Relaxed structures from a DFT study of Mn on Ga's site in GaSb (F-43m)

They can include metastable forms and reference structures, such as a clean host or a free molecule. Learned potentials proposed many of the starting structures, and made any amorphous part.

A periodic cell (Ga127MnSb128, charge -1, net moment 5 μB), relaxed in HSE06:
256
Lattice="-12.2812 12.2812 12.2812 12.2812 -12.2812 12.2812 12.2812 12.2812 -12.2812" pbc="T T T"
Sb 10.745 10.744 -10.746
Ga 12.277 9.208 -6.143
Ga 9.205 12.28 -6.147
Ga 6.142 15.355 -6.142
Sb 4.602 4.624 -4.587
Sb 7.674 7.673 -4.607
Sb 13.814 7.673 -4.608
Sb 4.604 10.745 -4.606
Sb 10.737 10.745 -4.614
Sb 7.675 13.816 -4.606
Sb 4.606 16.889 -4.608
Ga 12.277 6.137 -3.074
Ga 18.416 6.13 -3.08
Ga 6.136 6.151 -3.059
Ga 3.066 9.214 -3.066
Ga 9.208 9.208 -3.074
Ga 15.347 9.207 -3.07
Ga 6.14 12.28 -3.071
Ga 12.27 12.277 -3.081
Ga 3.073 15.354 -3.074
Ga 6.144 18.41 -3.059
Sb 16.886 7.66 -1.551
Sb 13.799 10.746 -1.552
Sb 16.886 1.535 -1.535
Sb 23.018 1.536 -1.527
Sb 1.53 4.609 -1.531
Sb 7.674 4.604 -1.538
Sb 13.814 4.602 -1.537
Sb 4.603 7.684 -1.527
Sb 10.743 7.674 -1.537
Sb 7.676 10.745 -1.535
Sb 4.604 13.816 -1.535
Sb 1.539 16.89 -1.539
Sb 7.677 16.877 -1.527
Ga 15.356 0 0.005
Ga 21.486 -0.001 0.005
Ga -0.005 3.072 0.003
Ga 6.137 3.069 -0.004
Ga 12.278 3.068 -0.002
Ga 18.419 3.074 0.001
Ga 3.066 6.144 0.003
Ga 9.208 6.137 -0.003
Ga 15.348 6.141 -0.004
Ga 6.139 9.216 0.005
Ga 12.281 9.208 -0.003
Ga 3.066 12.284 0.001
Ga 9.214 12.279 0
Ga 6.141 15.345 0.005
Ga 3.073 18.425 -0.003
Ga 0.003 21.495 -0.003
Sb 4.607 -1.533 1.533
Sb 10.745 -1.535 1.534
Sb 16.888 -1.538 1.537
Sb 1.535 1.534 1.534
Sb 7.672 1.532 1.532
Sb 13.816 1.536 1.536
Sb 19.954 1.537 1.537
Sb 4.604 4.605 1.534
Sb 10.737 4.597 1.535
Sb 16.887 4.611 1.536
Sb 1.53 7.678 1.536
Sb 7.676 7.676 1.535
Sb 13.8 7.659 1.535
Sb 4.602 10.748 1.537
Sb 10.751 10.747 1.536
Sb 1.529 13.816 1.535
Sb 7.678 13.813 1.537
Sb -1.518 16.905 1.534
Sb 4.604 16.886 1.535
Sb 1.543 19.964 1.534
Ga 15.346 9.206 3.038
Ga 3.075 -3.066 3.07
Ga 9.204 -3.065 3.071
Ga 15.35 -3.074 3.072
Ga -0.001 -0.001 3.07
Ga 6.14 0 3.07
Ga 12.28 0 3.07
Ga 18.421 -0.001 3.07
Ga -3.072 3.073 3.072
Ga 3.075 3.064 3.07
Ga 9.205 3.065 3.07
Ga 15.352 3.074 3.068
Ga 0.01 6.129 3.074
Ga 6.14 6.141 3.07
Ga 12.271 6.13 3.066
Ga -3.064 9.205 3.103
Ga 3.065 9.212 3.072
Ga 9.214 9.211 3.068
Ga -0.014 12.282 3.071
Ga 6.14 12.281 3.07
Ga 3.066 15.35 3.068
Ga 0.01 18.432 3.067
Sb 4.605 -4.606 4.606
Sb 10.736 -4.597 4.607
Sb 1.535 -1.536 4.606
Sb 7.672 -1.533 4.608
Sb 13.815 -1.536 4.606
Sb 19.953 -1.539 4.602
Sb -1.536 1.535 4.605
Sb 4.607 1.532 4.608
Sb 10.745 1.535 4.606
Sb 16.889 1.537 4.603
Sb -4.606 4.61 4.605
Sb 1.543 4.597 4.606
Sb 7.675 4.606 4.606
Sb 13.818 4.609 4.605
Sb -1.518 7.658 4.606
Sb 4.604 7.676 4.605
Sb 10.75 7.678 4.604
Sb -4.578 10.719 4.634
Sb 1.529 10.746 4.605
Sb 7.678 10.748 4.602
Sb -1.551 13.816 4.604
Sb 4.602 13.813 4.602
Sb 1.532 16.885 4.604
Sb -1.537 19.953 4.605
Ga 9.206 -6.137 6.144
Ga 15.345 -6.139 6.146
Ga 6.137 -3.069 6.145
Ga 12.276 -3.066 6.144
Ga 18.418 -3.075 6.14
Ga 3.07 -0.002 6.144
Ga 9.209 0.003 6.144
Ga 15.356 0 6.135
Ga 0.003 3.067 6.143
Ga 6.142 3.07 6.144
Ga 12.284 3.073 6.137
Ga -3.066 6.14 6.144
Ga 3.073 6.137 6.143
Ga 9.214 6.144 6.137
Ga 15.361 6.151 6.131
Ga -6.107 9.204 6.148
Ga 0 9.207 6.145
Ga 6.14 9.216 6.134
Ga 12.292 9.22 6.132
Ga -3.063 12.25 6.148
Ga 3.065 12.279 6.14
Ga 9.214 12.283 6.139
Ga -0.01 15.344 6.133
Ga 6.139 15.345 6.135
Ga -3.079 18.412 6.133
Ga 3.067 18.418 6.138
Sb 10.741 -7.672 7.679
Sb 7.673 -4.603 7.68
Sb 13.811 -4.601 7.679
Sb 4.605 -1.534 7.681
Sb 10.742 -1.533 7.68
Sb 1.536 1.534 7.679
Sb 7.674 1.536 7.68
Sb 13.824 1.536 7.667
Sb -1.533 4.601 7.678
Sb 4.606 4.604 7.679
Sb 10.748 4.609 7.671
Sb -4.604 7.657 7.694
Sb 1.538 7.672 7.678
Sb 7.677 7.685 7.666
Sb 13.821 7.68 7.671
Sb -1.518 10.745 7.694
Sb 4.604 10.746 7.675
Sb 10.749 10.747 7.673
Sb -4.608 13.815 7.661
Sb 1.531 13.815 7.674
Sb 7.676 13.816 7.675
Sb -1.539 16.884 7.673
Sb 4.604 16.878 7.667
Ga 9.207 -9.208 9.215
Ga 15.346 -9.206 9.213
Ga 12.274 -6.135 9.216
Ga 9.2 -3.06 9.222
Ga 6.14 0.002 9.223
Ga 12.29 0.005 9.2
Ga -3.068 3.066 9.214
Ga 3.078 3.062 9.221
Ga 9.214 3.075 9.21
Ga 0.004 6.136 9.215
Ga 12.286 6.146 9.205
Ga 6.144 6.152 9.199
Ga -9.202 9.22 9.2
Ga -3.066 9.207 9.212
Ga 3.073 9.208 9.214
Ga 9.213 9.214 9.206
Ga -6.141 12.282 9.199
Ga 0.01 12.278 9.222
Ga 6.14 12.281 9.21
Ga 12.27 12.285 9.221
Ga -3.079 15.344 9.201
Ga 3.067 15.349 9.208
Sb 7.674 -7.673 10.748
Sb 13.812 -1.534 10.748
Sb -1.532 1.534 10.748
Sb 10.762 1.538 10.729
Sb 1.538 4.601 10.75
Sb 7.676 4.624 10.728
Sb -7.675 7.677 10.742
Sb -1.533 7.672 10.749
Sb 4.606 7.672 10.747
Sb 10.749 7.679 10.742
Sb -10.744 10.746 10.742
Sb -4.606 10.746 10.741
Sb 7.675 10.745 10.745
Sb -7.676 13.816 10.741
Sb -1.537 13.816 10.743
Sb 10.74 -4.601 10.75
Sb 7.672 -1.531 10.762
Sb 4.608 1.534 10.762
Sb 1.543 10.744 10.754
Ga 9.201 -6.13 12.29
Ga 6.108 -3.075 12.277
Ga 12.269 -3.061 12.29
Ga 3.064 -0.031 12.275
Ga 9.216 0.035 12.275
Ga 0.009 3.062 12.29
Ga 6.172 3.078 12.275
Ga 12.282 3.075 12.277
Ga -3.068 6.137 12.284
Ga 3.078 6.131 12.289
Ga 9.215 6.142 12.277
Ga -6.139 9.211 12.277
Ga 0.002 9.208 12.284
Ga 6.142 9.207 12.281
Ga -9.211 12.282 12.277
Ga -3.071 12.279 12.277
Sb 10.743 -7.673 13.817
Sb 7.673 -4.589 13.82
Sb 4.579 -1.559 13.791
Sb 10.73 -1.531 13.819
Sb 1.55 1.534 13.819
Sb 7.702 1.564 13.79
Sb -1.533 4.604 13.817
Sb 4.607 4.591 13.82
Sb -4.606 7.675 13.816
Sb 1.536 7.672 13.817
Sb 7.674 7.671 13.816
Ga 9.217 3.078 15.319
Ga 9.21 9.206 15.349
Ga 6.141 -6.128 15.352
Ga 0.012 0.001 15.352
Mn 6.142 0.001 15.355
Ga -3.068 3.07 15.353
Ga 3.062 3.078 15.384
Ga -6.141 6.14 15.351
Ga 6.14 6.129 15.352
Ga -0.012 6.152 15.356
Sb 4.609 -4.589 16.884
Sb 1.55 -1.531 16.884
Sb -1.531 1.535 16.886
Sb 4.578 1.565 16.914
Sb -4.606 4.605 16.887
Sb 1.516 4.624 16.888
Sb 7.672 4.591 16.885
Sb 4.604 7.671 16.886
Ga 3.064 0.034 18.428
Ga -0.002 3.075 18.427
Ga 6.107 3.078 18.43
Sb 4.608 -1.532 19.942
Sb 1.517 1.537 19.974

A periodic cell (Ga127MnSb128, charge -1, net moment 5 μB), relaxed in DD-r2SCAN (6.5% exact exchange):
256
Lattice="-12.2438 12.2438 12.2438 12.2438 -12.2438 12.2438 12.2438 12.2438 -12.2438" pbc="T T T"
Sb 10.713 10.713 -10.713
Ga 12.24 9.18 -6.125
Ga 9.177 12.244 -6.127
Ga 6.124 15.309 -6.122
Sb 4.59 4.608 -4.574
Sb 7.651 7.649 -4.593
Sb 13.771 7.65 -4.595
Sb 4.591 10.713 -4.591
Sb 10.705 10.712 -4.599
Sb 7.652 13.775 -4.591
Sb 4.592 16.839 -4.593
Ga 6.117 6.133 -3.05
Ga 12.239 6.117 -3.065
Ga 18.361 6.112 -3.071
Ga 3.058 9.187 -3.057
Ga 9.179 9.18 -3.064
Ga 15.3 9.179 -3.062
Ga 6.122 12.244 -3.06
Ga 12.233 12.24 -3.071
Ga 3.064 15.308 -3.064
Ga 6.126 18.356 -3.05
Sb 16.835 1.532 -1.53
Sb 22.948 1.532 -1.522
Sb 1.527 4.595 -1.526
Sb 7.651 4.59 -1.534
Sb 13.771 4.588 -1.533
Sb 10.709 7.65 -1.533
Sb 16.833 7.636 -1.547
Sb 4.59 7.661 -1.522
Sb 1.527 10.715 -1.528
Sb 7.653 10.714 -1.53
Sb 13.757 10.712 -1.547
Sb 4.59 13.775 -1.53
Sb 1.534 16.839 -1.533
Sb 7.654 16.827 -1.522
Ga 3.061 0.003 -0.003
Ga 15.31 0 0.006
Ga 21.421 0.001 0.006
Ga -0.004 3.064 0.004
Ga 6.119 3.061 -0.003
Ga 12.24 3.058 -0.003
Ga 18.363 3.065 0.001
Ga 3.058 6.126 0.004
Ga 9.179 6.119 -0.003
Ga 15.3 6.121 -0.004
Ga -0.011 9.192 0.009
Ga 6.121 9.189 0.006
Ga 12.242 9.179 -0.004
Ga 3.057 12.246 0.001
Ga 9.186 12.242 0.001
Ga 6.122 15.3 0.006
Ga 3.064 18.37 -0.003
Ga 0.003 21.43 -0.003
Sb 4.594 -1.527 1.528
Sb 10.713 -1.53 1.53
Sb 16.838 -1.533 1.534
Sb 1.53 1.531 1.53
Sb 7.649 1.528 1.528
Sb 13.774 1.532 1.531
Sb 19.893 1.534 1.534
Sb -1.533 4.596 1.532
Sb 4.591 4.592 1.53
Sb 10.705 4.584 1.529
Sb 16.835 4.597 1.531
Sb 13.757 7.636 1.53
Sb 1.527 7.655 1.532
Sb 7.653 7.653 1.531
Sb 4.588 10.716 1.534
Sb 10.718 10.714 1.531
Sb 1.525 13.774 1.531
Sb 7.655 13.772 1.534
Sb 4.59 16.835 1.531
Sb -1.514 16.852 1.53
Sb 1.538 19.905 1.529
Ga 15.299 9.178 3.028
Ga 3.066 -3.055 3.061
Ga 9.177 -3.055 3.062
Ga 15.305 -3.064 3.064
Ga 0 0 3.061
Ga 6.122 0 3.061
Ga 12.243 0 3.061
Ga 18.365 0 3.061
Ga -3.062 3.065 3.064
Ga 3.066 3.056 3.062
Ga 9.177 3.056 3.061
Ga 15.305 3.065 3.059
Ga 0.01 6.112 3.066
Ga 6.122 6.122 3.061
Ga 12.233 6.112 3.057
Ga -3.056 9.178 3.094
Ga 3.057 9.184 3.064
Ga 9.186 9.184 3.059
Ga -0.013 12.244 3.061
Ga 6.122 12.244 3.061
Ga 3.057 15.304 3.059
Ga 0.01 18.376 3.057
Sb 4.591 -4.591 4.593
Sb 10.705 -4.583 4.593
Sb 1.53 -1.53 4.593
Sb 7.649 -1.527 4.595
Sb 13.774 -1.531 4.592
Sb 19.893 -1.533 4.589
Sb -1.531 1.532 4.592
Sb 4.594 1.528 4.595
Sb 10.713 1.531 4.593
Sb 16.838 1.534 4.589
Sb -4.592 4.597 4.591
Sb 1.538 4.584 4.593
Sb 7.652 4.592 4.593
Sb 13.776 4.595 4.591
Sb -1.514 7.636 4.593
Sb 4.59 7.653 4.592
Sb 10.717 7.655 4.591
Sb -4.571 10.693 4.613
Sb 1.525 10.714 4.591
Sb 7.655 10.716 4.589
Sb -1.547 13.772 4.589
Sb 4.588 13.772 4.589
Sb 1.526 16.834 4.591
Sb -1.533 19.893 4.591
Ga 9.179 -6.118 6.125
Ga 15.3 -6.121 6.127
Ga 6.119 -3.06 6.126
Ga 12.24 -3.057 6.125
Ga 18.363 -3.064 6.122
Ga 3.061 -0.002 6.126
Ga 9.182 0.003 6.126
Ga 15.31 0.001 6.117
Ga 0.003 3.058 6.125
Ga 6.124 3.061 6.126
Ga 12.247 3.064 6.119
Ga -3.057 6.121 6.127
Ga 3.064 6.119 6.125
Ga 9.186 6.126 6.119
Ga 15.313 6.133 6.113
Ga -6.089 9.178 6.127
Ga 0.001 9.179 6.127
Ga 6.122 9.188 6.117
Ga 12.254 9.192 6.113
Ga -3.056 12.211 6.127
Ga 3.057 12.242 6.122
Ga 9.186 12.246 6.122
Ga -0.011 15.296 6.113
Ga 6.121 15.3 6.117
Ga -3.07 18.356 6.113
Ga 3.058 18.362 6.119
Sb 13.782 1.532 7.645
Sb 10.716 4.595 7.649
Sb 7.654 7.661 7.645
Sb 13.778 7.657 7.648
Sb -4.595 13.772 7.637
Sb -1.535 16.831 7.648
Sb 4.59 16.827 7.645
Sb 10.709 -7.649 7.656
Sb 7.651 -4.589 7.656
Sb 13.771 -4.587 7.656
Sb 4.591 -1.53 7.658
Sb 10.711 -1.529 7.656
Sb 1.532 1.53 7.656
Sb 7.652 1.531 7.658
Sb -1.528 4.588 7.656
Sb 4.592 4.59 7.656
Sb -4.59 7.636 7.669
Sb 1.534 7.65 7.656
Sb -1.514 10.712 7.669
Sb 4.59 10.714 7.653
Sb 10.717 10.715 7.651
Sb 1.526 13.773 7.651
Sb 7.653 13.775 7.653
Ga 9.179 -9.179 9.187
Ga 15.3 -9.178 9.184
Ga 12.239 -6.117 9.188
Ga 9.173 -3.051 9.194
Ga 6.122 0 9.196
Ga 12.254 0.005 9.173
Ga -3.058 3.058 9.187
Ga 3.07 3.052 9.194
Ga 9.187 3.066 9.182
Ga 0.004 6.118 9.188
Ga 6.126 6.132 9.173
Ga 12.248 6.127 9.178
Ga -9.174 9.192 9.173
Ga -3.057 9.179 9.184
Ga 3.064 9.18 9.187
Ga 9.185 9.187 9.18
Ga -6.122 12.244 9.171
Ga 0.01 12.24 9.193
Ga 6.122 12.244 9.183
Ga 12.233 12.248 9.193
Ga -3.07 15.296 9.173
Ga 3.058 15.302 9.18
Sb 7.651 -7.648 10.716
Sb 10.709 -4.587 10.718
Sb 7.649 -1.527 10.73
Sb -1.527 1.53 10.716
Sb 4.594 1.528 10.73
Sb 10.73 1.532 10.697
Sb 1.534 4.588 10.718
Sb 7.653 4.608 10.697
Sb -1.528 7.65 10.718
Sb 4.592 7.649 10.716
Sb -7.651 7.655 10.71
Sb 10.716 7.657 10.711
Sb -10.712 10.715 10.71
Sb -4.592 10.714 10.708
Sb 1.538 10.712 10.722
Sb 7.652 10.713 10.714
Sb -7.652 13.774 10.708
Sb -1.533 13.773 10.71
Ga 6.088 -3.065 12.239
Ga 3.056 -0.033 12.239
Ga 9.187 0.033 12.239
Ga 6.154 3.066 12.239
Ga 12.244 3.066 12.24
Ga -3.058 6.119 12.248
Ga 9.187 6.123 12.24
Ga -6.12 9.184 12.24
Ga 0.003 9.18 12.248
Ga 6.124 9.179 12.245
Ga -3.062 12.242 12.24
Ga 9.173 -6.111 12.253
Ga 0.01 3.052 12.253
Ga 3.07 6.112 12.253
Sb 7.649 -4.575 13.778
Sb 4.57 -1.551 13.754
Sb 10.697 -1.527 13.778
Sb 1.546 1.528 13.778
Sb 7.673 1.552 13.754
Sb -1.527 4.59 13.776
Sb 4.594 4.576 13.778
Sb 1.532 7.649 13.776
Sb 7.652 7.647 13.775
Sb -4.592 7.653 13.774
Ga 6.122 -6.109 15.305
Ga 0.012 0 15.305
Mn 6.122 0.001 15.306
Ga -3.057 3.061 15.307
Ga 3.056 3.066 15.338
Ga 9.187 3.066 15.272
Ga -6.122 6.122 15.305
Ga -0.011 6.133 15.309
Ga 6.122 6.11 15.305
Ga 9.182 9.179 15.303
Sb 4.594 -4.575 16.833
Sb 1.546 -1.527 16.833
Sb -1.526 1.531 16.835
Sb -4.591 4.592 16.836
Sb 1.514 4.608 16.837
Sb 7.649 4.576 16.833
Sb 4.591 7.648 16.835
Sb 4.57 1.552 16.856
Ga 3.056 0.033 18.371
Ga -0.001 3.066 18.371
Ga 6.089 3.066 18.371
Sb 4.594 -1.527 19.881
Sb 1.514 1.532 19.913

A periodic cell (Ga127MnSb128, charge -1, net moment 5 μB), relaxed in r2SCAN:
256
Lattice="-12.2643 12.2643 12.2643 12.2643 -12.2643 12.2643 12.2643 12.2643 -12.2643" pbc="T T T"
Sb 10.731 10.73 -10.731
Ga 6.13 9.194 -6.132
Ga 12.261 9.195 -6.135
Ga 9.193 12.264 -6.137
Ga 6.134 15.334 -6.133
Sb 4.598 4.615 -4.583
Sb 7.664 7.662 -4.6
Sb 13.795 7.663 -4.602
Sb 4.599 10.731 -4.599
Sb 10.724 10.73 -4.606
Sb 7.665 13.798 -4.599
Sb 4.6 16.867 -4.601
Ga 6.127 6.142 -3.055
Ga 12.26 6.128 -3.07
Ga 18.392 6.123 -3.075
Ga 3.062 9.202 -3.062
Ga 9.195 9.196 -3.069
Ga 15.326 9.195 -3.066
Ga 6.132 12.265 -3.066
Ga 12.255 12.261 -3.075
Ga 3.069 15.334 -3.069
Ga 6.137 18.387 -3.056
Sb 16.863 1.534 -1.532
Sb 22.987 1.535 -1.525
Sb 1.529 4.602 -1.529
Sb 7.664 4.598 -1.536
Sb 13.795 4.596 -1.535
Sb 4.597 7.674 -1.524
Sb 10.728 7.663 -1.535
Sb 16.862 7.651 -1.548
Sb 7.666 10.732 -1.532
Sb 13.783 10.731 -1.547
Sb 4.598 13.797 -1.532
Sb 1.536 16.866 -1.535
Sb 7.666 16.855 -1.525
Ga 3.066 0.002 -0.004
Ga 15.335 -0.001 0.005
Ga 21.457 0 0.005
Ga -0.004 3.069 0.004
Ga 6.13 3.066 -0.003
Ga 12.261 3.063 -0.002
Ga 18.394 3.07 0.001
Ga 3.062 6.136 0.004
Ga 9.195 6.129 -0.002
Ga 15.327 6.132 -0.003
Ga -0.012 9.208 0.009
Ga 6.131 9.204 0.005
Ga 12.264 9.195 -0.004
Ga 3.061 12.267 0.001
Ga 9.202 12.263 0.001
Ga 6.132 15.325 0.006
Ga 3.069 18.4 -0.003
Ga 0.003 21.466 -0.003
Sb 4.601 -1.53 1.53
Sb 10.73 -1.533 1.533
Sb 16.866 -1.536 1.536
Sb 1.533 1.533 1.533
Sb 7.662 1.531 1.531
Sb 13.798 1.533 1.534
Sb 19.927 1.535 1.536
Sb -1.536 4.603 1.534
Sb 4.598 4.599 1.532
Sb 10.724 4.592 1.532
Sb 16.864 4.605 1.534
Sb 1.528 7.668 1.534
Sb 7.666 7.666 1.533
Sb 13.783 7.651 1.532
Sb 4.596 10.734 1.536
Sb 10.737 10.732 1.534
Sb 1.527 13.797 1.534
Sb 7.668 13.795 1.536
Sb -1.518 16.88 1.533
Sb 4.598 16.863 1.533
Sb 1.541 19.938 1.532
Ga 15.328 9.196 3.034
Ga 3.071 -3.061 3.066
Ga 9.192 -3.061 3.067
Ga 15.331 -3.07 3.069
Ga 0 0 3.067
Ga 6.132 0 3.066
Ga 12.264 0 3.067
Ga 18.396 -0.001 3.067
Ga -3.067 3.07 3.069
Ga 3.07 3.061 3.067
Ga 9.193 3.062 3.065
Ga 15.331 3.07 3.064
Ga 0.009 6.123 3.071
Ga 6.132 6.133 3.066
Ga 12.255 6.123 3.062
Ga -3.064 9.196 3.1
Ga 3.061 9.199 3.068
Ga 9.202 9.199 3.064
Ga -0.013 12.265 3.067
Ga 6.132 12.264 3.067
Ga 3.062 15.33 3.065
Ga 0.01 18.407 3.062
Sb 4.599 -4.598 4.6
Sb 10.722 -4.591 4.601
Sb 1.533 -1.533 4.6
Sb 7.662 -1.53 4.603
Sb 13.797 -1.534 4.6
Sb 19.927 -1.536 4.597
Sb -1.534 1.533 4.599
Sb 4.601 1.531 4.602
Sb 10.731 1.534 4.6
Sb 16.866 1.536 4.597
Sb -4.6 4.605 4.599
Sb 1.54 4.592 4.6
Sb 7.665 4.6 4.599
Sb 13.8 4.603 4.598
Sb -1.519 7.65 4.601
Sb 4.598 7.666 4.599
Sb 10.735 7.667 4.598
Sb -4.586 10.719 4.613
Sb 1.527 10.732 4.599
Sb 7.668 10.734 4.597
Sb -1.55 13.795 4.597
Sb 4.596 13.795 4.597
Sb 1.529 16.862 4.599
Sb -1.535 19.926 4.599
Ga 9.194 -6.128 6.136
Ga 15.326 -6.131 6.137
Ga 6.13 -3.065 6.137
Ga 12.26 -3.062 6.136
Ga 3.067 -0.002 6.137
Ga 9.197 0.003 6.136
Ga 15.335 0.001 6.127
Ga 0.003 3.063 6.135
Ga 6.134 3.066 6.136
Ga 12.268 3.07 6.129
Ga -3.062 6.132 6.137
Ga 3.069 6.129 6.135
Ga 9.201 6.136 6.129
Ga 15.339 6.143 6.124
Ga -6.099 9.196 6.135
Ga 0 9.194 6.137
Ga 6.132 9.203 6.127
Ga 12.275 9.207 6.123
Ga -3.064 12.232 6.136
Ga 3.062 12.262 6.132
Ga 9.202 12.267 6.132
Ga -0.011 15.322 6.123
Ga 6.131 15.326 6.128
Ga -3.075 18.387 6.124
Ga 3.063 18.394 6.13
Sb -4.602 13.796 7.65
Sb 10.727 -7.662 7.668
Sb 7.664 -4.597 7.67
Sb 13.794 -4.595 7.669
Sb 4.599 -1.532 7.671
Sb 10.728 -1.531 7.67
Sb 1.535 1.533 7.669
Sb 7.664 1.534 7.671
Sb 13.805 1.535 7.657
Sb -1.531 4.596 7.668
Sb 4.599 4.598 7.669
Sb 10.734 4.602 7.662
Sb -4.598 7.65 7.681
Sb 1.536 7.662 7.668
Sb 7.666 7.673 7.657
Sb 13.801 7.669 7.662
Sb -1.518 10.731 7.681
Sb 4.598 10.731 7.665
Sb 10.735 10.732 7.663
Sb 1.529 13.797 7.664
Sb 7.665 13.797 7.665
Sb -1.537 16.86 7.662
Sb 4.597 16.856 7.658
Ga 9.194 -9.195 9.202
Ga 15.326 -9.193 9.199
Ga 12.258 -6.127 9.204
Ga 9.188 -3.056 9.21
Ga 6.132 0.001 9.211
Ga 12.273 0.006 9.189
Ga -3.063 3.063 9.202
Ga 3.075 3.058 9.209
Ga 9.202 3.071 9.198
Ga 0.004 6.127 9.204
Ga 6.136 6.142 9.189
Ga 12.269 6.137 9.194
Ga -9.189 9.207 9.188
Ga -3.062 9.194 9.199
Ga 3.069 9.195 9.202
Ga 9.201 9.202 9.195
Ga -6.133 12.265 9.186
Ga 0.009 12.261 9.208
Ga 6.132 12.264 9.198
Ga 12.254 12.269 9.208
Ga -3.075 15.322 9.189
Ga 3.063 15.327 9.196
Sb 7.664 -7.662 10.734
Sb 10.726 -4.594 10.736
Sb 7.662 -1.529 10.748
Sb 13.793 -1.531 10.733
Sb -1.529 1.532 10.734
Sb 4.602 1.531 10.748
Sb 10.746 1.535 10.716
Sb 1.537 4.595 10.736
Sb 7.666 4.615 10.716
Sb -7.664 7.667 10.728
Sb -1.531 7.663 10.735
Sb 4.6 7.662 10.733
Sb 10.734 7.669 10.728
Sb -10.729 10.733 10.727
Sb -4.6 10.732 10.726
Sb 1.54 10.73 10.739
Sb 7.665 10.73 10.731
Sb -7.665 13.798 10.726
Sb -1.535 13.797 10.728
Ga 9.188 -6.121 12.274
Ga 6.098 -3.068 12.261
Ga 3.063 -0.032 12.262
Ga 9.201 0.034 12.262
Ga 0.01 3.057 12.274
Ga 6.165 3.07 12.262
Ga 12.264 3.071 12.261
Ga -3.064 6.129 12.268
Ga 3.075 6.122 12.274
Ga 9.202 6.133 12.26
Ga -6.13 9.2 12.26
Ga 0.003 9.196 12.268
Ga 6.134 9.194 12.265
Ga -3.067 12.263 12.261
Sb 7.662 -4.582 13.8
Sb 4.586 -1.545 13.785
Sb 10.714 -1.529 13.801
Sb 1.549 1.531 13.801
Sb 7.679 1.548 13.784
Sb -1.53 4.597 13.799
Sb 4.602 4.584 13.801
Sb -4.6 7.666 13.797
Sb 1.534 7.662 13.799
Sb 7.664 7.66 13.798
Ga 6.132 -6.119 15.331
Ga 0.013 0 15.331
Mn 6.132 0.001 15.331
Ga -3.063 3.066 15.333
Ga 9.201 3.07 15.298
Ga -6.133 6.133 15.331
Ga -0.011 6.143 15.335
Ga 6.132 6.121 15.331
Ga 9.197 9.194 15.329
Ga 3.063 3.07 15.365
Sb 4.602 -4.583 16.861
Sb 1.55 -1.53 16.861
Sb -1.528 1.533 16.863
Sb 4.585 1.548 16.878
Sb -4.599 4.599 16.864
Sb 1.517 4.616 16.865
Sb 7.662 4.584 16.861
Sb 4.599 7.66 16.864
Ga 3.063 0.034 18.401
Ga -0.001 3.071 18.401
Ga 6.099 3.07 18.4
Sb 4.602 -1.53 19.914
Sb 1.517 1.535 19.945
